MgZnSc₂Al₂O₈ (No. 44) by PBE (remark: doubtful: it includes the strain energy of another functional's geometry) -> energy of mixing from MgZnAl4O8 and MgZnSc4O8 in the F-43m structure 46.43 meV/atom